Computed values

Compound  Space group  System  Theory  Result  experiment
ZrTiSe2H2Br2  R3m  -  HSE06+D3  theoretical min. direct gap 2.098 eV  -
NaNbS$_{2}$  P$\bar{6}$m2, No. 187  -  HSE06  theoretical min. direct gap 1.841 eV; harmonic mean of the directional hole effective masses 0.595 mₑ  -
Hg3HfSe2Br6  P21/c  +2.25% shear strain between [100] and [010]  HSE06  theoretical min. direct gap 3.075 eV; strain energy 0.486 meV/atom; shear stress 0.236 GPa  -
IrInF$_{6}$  R$\bar{3}$m, No. 166  -  PBEsol  theoretical min. direct gap 1.761 eV  -
KIBr$_{6}$  P$\bar{1}$, No. 2  -  HSE06  theoretical min. direct gap 2.865 eV  -
Ba3PbO5  P-43m  -  GW (G0W0 from HSE06)  theoretical min. direct gap 2.375 eV  -
BeCd$_{2}$SSe$_{2}$  Imm2, No. 44  lattice parameters set to BeZn$_{2}$SSe$_{2}$ values  LDA  theoretical min. direct gap 1.383 eV  -
C$_{6}$H$_{8}$O$_{4}$  P1, No. 1  P = 1 GPa  HSE06+D3  theoretical min. direct gap 4.895 eV; harmonic mean of the directional hole effective masses 4.183 mₑ  -
C$_{4}$H$_{5}$F$_{3}$O$_{3}$  P$\bar{1}$, No. 2  P = 6 GPa  HSE06+D3  theoretical min. direct gap 6.764 eV  -
sulfurous anhydride  Aea2, No. 41  P = 0.5 GPa  PBEsol+D3(BJ)  theoretical min. direct gap 3.431 eV  -
beta-sodium azide  -  -  HSEsol  theoretical min. direct gap 5.725 eV; harmonic mean of the directional hole effective masses 2.058 mₑ  -
C$_{7}$H$_{4}$BrNSe  P2$_{1}$, No. 4  -  DD-r²SCANH  theoretical min. direct gap 4.407 eV  -
ordered Mg$_{0.8}$Zn$_{0.2}$Se  R$\bar{3}$m, No. 166  -  MN15  theoretical min. direct gap 4.104 eV; median optical transition energy 8.269 eV  -
C$_{8}$H$_{9}$NSe  P$\bar{1}$, No. 2  P = 0.5 GPa  DD-RSH-CAM  theoretical min. direct gap 4.013 eV  -
In6AlSb7  R3  -  LAK  theoretical min. direct gap 0.552 eV  -
Zn$_{4}$GaAlO$_{7}$  P6$_{3}$/mmc, No. 194  -  HSE03  theoretical min. direct gap 2.660 eV  -
4H-germanium  P6$_{3}$/mmc, No. 194  +1.5% shear, axes [11$\bar{2}$0] and [1$\bar{1}$00]  HSE06  theoretical min. direct gap 0.467 eV; median optical transition energy 3.780 eV  -
C2H4O2SSe  Pc  -3% uniaxial strain along [010], other dimensions held  DD-PBE0  theoretical min. direct gap 6.175 eV  -
C8H12S4  P-1  at 4.5 GPa  B1WC  theoretical min. direct gap 2.585 eV  -
α-B  R-3m  +0.8% uniaxial strain along [11-20]  PBEsol  theoretical min. direct gap 1.717 eV  B (amorphous): smallest direct gap = 1.38 eV (film, from spectral dependence of imaginary permittivity, optical constants)
cobalt arsenide sulfide  P2$_{1}$/c, No. 14  -  HSE06  theoretical min. direct gap 1.437 eV  -
ordered Cd$_{2}$Sn$_{0.5}$Si$_{0.5}$O$_{4}$  P2/m, No. 10  P = 4.5 GPa  HSE06@PBE  theoretical min. direct gap 2.405 eV  -
Sb$_{2}$TeO$_{6}$  Ccce, No. 68  -  LDA  theoretical min. direct gap 1.279 eV  -
Li2O  Pnma  -  r²SCAN  theoretical min. direct gap 6.744 eV  -
C$_{16}$H$_{4}$Cl$_{4}$N$_{4}$  P$\bar{1}$, No. 2  -  HSE06+D3  theoretical min. direct gap 2.388 eV  -
SiBi$_{4}$Te$_{7}$  P$\bar{3}$m1, No. 164  P = 8 GPa  HSE06  theoretical min. direct gap 0.337 eV  -
Sn3Sb6Te11Se  Cm  -  HSEsol  theoretical min. direct gap 0.477 eV  -
CdPbO2  Pmm2  at 8 GPa  HISS  theoretical min. direct gap 2.768 eV  -
BeCd$_{3}$TeSe$_{3}$  R3m, No. 160  -  PBE0-1/3  theoretical min. direct gap 3.025 eV  -
Cu$_{2}$HfS$_{2}$Se  C2/m, No. 12  -  HSE06  theoretical min. direct gap 1.752 eV  -
Mg$_{2}$OS  Pmmn, No. 59  -  HSE06  theoretical min. direct gap 4.323 eV  -
Mo$_{2}$FeTe$_{4}$  P$\bar{1}$, No. 2  lattice parameters set to Mo$_{2}$RuTe$_{4}$ values  HSE06  theoretical min. direct gap 0.679 eV  -